Simulation summary

PrOs2Si2 (I4/mmm) by r²SCAN => (1/ρ)(dρ/dT) at room temperature 0.37 % per K, ρ(77 K) 2.4 μΩ cm, ρ_wire (8 nm, 300 K, best of three axes) 20 μΩ cm, current-weighted electron mean free path at room temperature 9.0 nm, τ_Drude (300 K) 14 fs, electronic thermal conductivity from the Wiedemann–Franz law at room temperature 47 W/m·K
BaSn (Cmcm) by r²SCAN => (1/ρ)(dρ/dT) at room temperature 0.34 % per K, ρ(77 K) 14 μΩ cm, ρ_wire (8 nm, 300 K, best of three axes) 77 μΩ cm, current-weighted electron mean free path at room temperature 13 nm, τ_Drude (300 K) 27 fs, electronic thermal conductivity from the Wiedemann–Franz law at room temperature 11 W/m·K
CaSc2Pd3 (P4/mmm) by r²SCAN => (1/ρ)(dρ/dT) at room temperature 0.35 % per K, ρ(77 K) 2.0 μΩ cm, ρ_wire (8 nm, 300 K, best of three axes) 15 μΩ cm, current-weighted electron mean free path at room temperature 11 nm, τ_Drude (300 K) 15 fs, electronic thermal conductivity from the Wiedemann–Franz law at room temperature 70 W/m·K
SmPtAl (Pnma) by r²SCAN => (1/ρ)(dρ/dT) at room temperature 0.35 % per K, ρ(77 K) 10 μΩ cm, ρ_wire (8 nm, 300 K, best of three axes) 59 μΩ cm, current-weighted electron mean free path at room temperature 4.8 nm, τ_Drude (300 K) 8.3 fs, electronic thermal conductivity from the Wiedemann–Franz law at room temperature 14 W/m·K
CoSbTe (Pmn2_1) by PBEsol + SOC => (1/ρ)(dρ/dT) at room temperature 0.38 % per K, ρ(77 K) 3.3 μΩ cm, ρ_wire (8 nm, 300 K, best of three axes) 49 μΩ cm, current-weighted electron mean free path at room temperature 18 nm, τ_Drude (300 K) 36 fs, electronic thermal conductivity from the Wiedemann–Franz law at room temperature 30 W/m·K
B2 WMo (Pm-3m) by r²SCAN => (1/ρ)(dρ/dT) at room temperature 0.38 % per K, ρ(77 K) 0.74 μΩ cm, ρ_wire (8 nm, 300 K, best of three axes) 17 μΩ cm, current-weighted electron mean free path at room temperature 14 nm, τ_Drude (300 K) 14 fs, electronic thermal conductivity from the Wiedemann–Franz law at room temperature 120 W/m·K
Y3Ag2Al9 (Immm) by r²SCAN => (1/ρ)(dρ/dT) at room temperature 0.37 % per K, ρ(77 K) 4.5 μΩ cm, ρ_wire (8 nm, 300 K, best of three axes) 51 μΩ cm, current-weighted electron mean free path at room temperature 10 nm, τ_Drude (300 K) 17 fs, electronic thermal conductivity from the Wiedemann–Franz law at room temperature 23 W/m·K
Sr2Cu2Zn (Immm) by r²SCAN => (1/ρ)(dρ/dT) at room temperature 0.34 % per K, ρ(77 K) 5.9 μΩ cm, ρ_wire (8 nm, 300 K, best of three axes) 24 μΩ cm, current-weighted electron mean free path at room temperature 6.9 nm, τ_Drude (300 K) 11 fs, electronic thermal conductivity from the Wiedemann–Franz law at room temperature 27 W/m·K
NdPdP (P63/mmc) by r²SCAN => (1/ρ)(dρ/dT) at room temperature 0.36 % per K, ρ(77 K) 7.1 μΩ cm, ρ_wire (8 nm, 300 K, best of three axes) 58 μΩ cm, current-weighted electron mean free path at room temperature 8.7 nm, τ_Drude (300 K) 14 fs, electronic thermal conductivity from the Wiedemann–Franz law at room temperature 17 W/m·K
C40 HfSn2 by PBEsol + SOC => (1/ρ)(dρ/dT) at room temperature 0.35 % per K, ρ(77 K) 3.9 μΩ cm, ρ_wire (8 nm, 300 K, best of three axes) 36 μΩ cm, current-weighted electron mean free path at room temperature 8.7 nm, τ_Drude (300 K) 12 fs, electronic thermal conductivity from the Wiedemann–Franz law at room temperature 36 W/m·K
Ag9ZnIn2 (P4/mmm) by r²SCAN => (1/ρ)(dρ/dT) at room temperature 0.34 % per K, ρ(77 K) 1.5 μΩ cm, ρ_wire (8 nm, 300 K, best of three axes) 17 μΩ cm, current-weighted electron mean free path at room temperature 16 nm, τ_Drude (300 K) 12 fs, electronic thermal conductivity from the Wiedemann–Franz law at room temperature 110 W/m·K
Ta2Te (P4/nmm) by r²SCAN => (1/ρ)(dρ/dT) at room temperature 0.35 % per K, ρ(77 K) 46 μΩ cm, ρ_wire (8 nm, 300 K, best of three axes) 200 μΩ cm, current-weighted electron mean free path at room temperature 2.1 nm, τ_Drude (300 K) 4.3 fs, electronic thermal conductivity from the Wiedemann–Franz law at room temperature 3.2 W/m·K
B20 PtAl (P2_13) by r²SCAN => (1/ρ)(dρ/dT) at room temperature 0.36 % per K, ρ(77 K) 4.0 μΩ cm, ρ_wire (8 nm, 300 K, best of three axes) 73 μΩ cm, current-weighted electron mean free path at room temperature 19 nm, τ_Drude (300 K) 26 fs, electronic thermal conductivity from the Wiedemann–Franz law at room temperature 32 W/m·K
Hf2Nb2Zn (I4/mmm) by r²SCAN => (1/ρ)(dρ/dT) at room temperature 0.35 % per K, ρ(77 K) 6.3 μΩ cm, ρ_wire (8 nm, 300 K, best of three axes) 34 μΩ cm, current-weighted electron mean free path at room temperature 2.5 nm, τ_Drude (300 K) 5.0 fs, electronic thermal conductivity from the Wiedemann–Franz law at room temperature 20 W/m·K
TaRu3 (I4/mmm) by r²SCAN => (1/ρ)(dρ/dT) at room temperature 0.36 % per K, ρ(77 K) 3.4 μΩ cm, ρ_wire (8 nm, 300 K, best of three axes) 28 μΩ cm, current-weighted electron mean free path at room temperature 4.1 nm, τ_Drude (300 K) 6.2 fs, electronic thermal conductivity from the Wiedemann–Franz law at room temperature 34 W/m·K
super-Cmcm indium monoantimonide by PBEsol + SOC => (1/ρ)(dρ/dT) at room temperature 0.34 % per K, ρ(77 K) 4.7 μΩ cm, ρ_wire (8 nm, 300 K, best of three axes) 22 μΩ cm, current-weighted electron mean free path at room temperature 8.0 nm, τ_Drude (300 K) 6.8 fs, electronic thermal conductivity from the Wiedemann–Franz law at room temperature 34 W/m·K
NbCoSi (Pnma) by r²SCAN => (1/ρ)(dρ/dT) at room temperature 0.40 % per K, ρ(77 K) 4.4 μΩ cm, ρ_wire (8 nm, 300 K, best of three axes) 78 μΩ cm, current-weighted electron mean free path at room temperature 11 nm, τ_Drude (300 K) 39 fs, electronic thermal conductivity from the Wiedemann–Franz law at room temperature 15 W/m·K
TaRh3Al2 (P4/mmm) by r²SCAN => (1/ρ)(dρ/dT) at room temperature 0.35 % per K, ρ(77 K) 1.6 μΩ cm, ρ_wire (8 nm, 300 K, best of three axes) 22 μΩ cm, current-weighted electron mean free path at room temperature 21 nm, τ_Drude (300 K) 20 fs, electronic thermal conductivity from the Wiedemann–Franz law at room temperature 87 W/m·K
Y3PdZn3Si2 (P-62m) by r²SCAN => (1/ρ)(dρ/dT) at room temperature 0.36 % per K, ρ(77 K) 11 μΩ cm, ρ_wire (8 nm, 300 K, best of three axes) 75 μΩ cm, current-weighted electron mean free path at room temperature 4.3 nm, τ_Drude (300 K) 9.1 fs, electronic thermal conductivity from the Wiedemann–Franz law at room temperature 11 W/m·K
Mg3Ru2 (P4_132) by r²SCAN => (1/ρ)(dρ/dT) at room temperature 0.37 % per K, ρ(77 K) 8.3 μΩ cm, ρ_wire (8 nm, 300 K, best of three axes) 85 μΩ cm, current-weighted electron mean free path at room temperature 5.9 nm, τ_Drude (300 K) 17 fs, electronic thermal conductivity from the Wiedemann–Franz law at room temperature 12 W/m·K
PrAgSb2 (P4/nmm) by r²SCAN => (1/ρ)(dρ/dT) at room temperature 0.35 % per K, ρ(77 K) 4.8 μΩ cm, ρ_wire (8 nm, 300 K, best of three axes) 41 μΩ cm, current-weighted electron mean free path at room temperature 11 nm, τ_Drude (300 K) 9.5 fs, electronic thermal conductivity from the Wiedemann–Franz law at room temperature 30 W/m·K
BaIrGe3 (I4mm) by PBEsol + SOC => (1/ρ)(dρ/dT) at room temperature 0.36 % per K, ρ(77 K) 5.0 μΩ cm, ρ_wire (8 nm, 300 K, best of three axes) 36 μΩ cm, current-weighted electron mean free path at room temperature 8.2 nm, τ_Drude (300 K) 12 fs, electronic thermal conductivity from the Wiedemann–Franz law at room temperature 25 W/m·K
LaPdCuAl5 (Imm2) by r²SCAN => (1/ρ)(dρ/dT) at room temperature 0.37 % per K, ρ(77 K) 2.9 μΩ cm, ρ_wire (8 nm, 300 K, best of three axes) 34 μΩ cm, current-weighted electron mean free path at room temperature 9.6 nm, τ_Drude (300 K) 12 fs, electronic thermal conductivity from the Wiedemann–Franz law at room temperature 37 W/m·K
Sr3ZnIn (Cmcm) by r²SCAN => (1/ρ)(dρ/dT) at room temperature 0.34 % per K, ρ(77 K) 16 μΩ cm, ρ_wire (8 nm, 300 K, best of three axes) 80 μΩ cm, current-weighted electron mean free path at room temperature 5.0 nm, τ_Drude (300 K) 12 fs, electronic thermal conductivity from the Wiedemann–Franz law at room temperature 10 W/m·K
BaAg2Ge2 (I4/mmm) by r²SCAN => (1/ρ)(dρ/dT) at room temperature 0.35 % per K, ρ(77 K) 3.3 μΩ cm, ρ_wire (8 nm, 300 K, best of three axes) 23 μΩ cm, current-weighted electron mean free path at room temperature 9.3 nm, τ_Drude (300 K) 11 fs, electronic thermal conductivity from the Wiedemann–Franz law at room temperature 43 W/m·K
Ti2GeN (P6_3/mmc) by r²SCAN => (1/ρ)(dρ/dT) at room temperature 0.42 % per K, ρ(77 K) 2.0 μΩ cm, ρ_wire (8 nm, 300 K, best of three axes) 23 μΩ cm, current-weighted electron mean free path at room temperature 5.7 nm, τ_Drude (300 K) 9.4 fs, electronic thermal conductivity from the Wiedemann–Franz law at room temperature 38 W/m·K
Y3Mg7Ru (P63/mmc) by r²SCAN => (1/ρ)(dρ/dT) at room temperature 0.36 % per K, ρ(77 K) 5.8 μΩ cm, ρ_wire (8 nm, 300 K, best of three axes) 53 μΩ cm, current-weighted electron mean free path at room temperature 7.4 nm, τ_Drude (300 K) 15 fs, electronic thermal conductivity from the Wiedemann–Franz law at room temperature 20 W/m·K
BiPtTe (P213) by r²SCAN => (1/ρ)(dρ/dT) at room temperature 0.34 % per K, ρ(77 K) 7.4 μΩ cm, ρ_wire (8 nm, 300 K, best of three axes) 66 μΩ cm, current-weighted electron mean free path at room temperature 6.5 nm, τ_Drude (300 K) 9.4 fs, electronic thermal conductivity from the Wiedemann–Franz law at room temperature 21 W/m·K
cherepanovite (rhodium monoarsenide) by r²SCAN => (1/ρ)(dρ/dT) at room temperature 0.36 % per K, ρ(77 K) 9.1 μΩ cm, ρ_wire (8 nm, 300 K, best of three axes) 58 μΩ cm, current-weighted electron mean free path at room temperature 4.4 nm, τ_Drude (300 K) 9.0 fs, electronic thermal conductivity from the Wiedemann–Franz law at room temperature 13 W/m·K
B20 TcSi by r²SCAN => (1/ρ)(dρ/dT) at room temperature 0.38 % per K, ρ(77 K) 8.5 μΩ cm, ρ_wire (8 nm, 300 K, best of three axes) 86 μΩ cm, current-weighted electron mean free path at room temperature 2.4 nm, τ_Drude (300 K) 7.1 fs, electronic thermal conductivity from the Wiedemann–Franz law at room temperature 11 W/m·K
Y8Rh5C12 (C2/m) by GGA-PBEsol => (1/ρ)(dρ/dT) at room temperature 0.38 % per K, ρ(77 K) 17 μΩ cm, ρ_wire (8 nm, 300 K, best of three axes) 92 μΩ cm, current-weighted electron mean free path at room temperature 4.3 nm, τ_Drude (300 K) 9.6 fs, electronic thermal conductivity from the Wiedemann–Franz law at room temperature 7.3 W/m·K
SrPd (Cmcm) by r²SCAN => (1/ρ)(dρ/dT) at room temperature 0.34 % per K, ρ(77 K) 5.8 μΩ cm, ρ_wire (8 nm, 300 K, best of three axes) 63 μΩ cm, current-weighted electron mean free path at room temperature 32 nm, τ_Drude (300 K) 48 fs, electronic thermal conductivity from the Wiedemann–Franz law at room temperature 27 W/m·K